First-principles data

CsNaSe in No. 129 by GGA-PBE -> magnetization M 0.00 Bohr magnetons per atom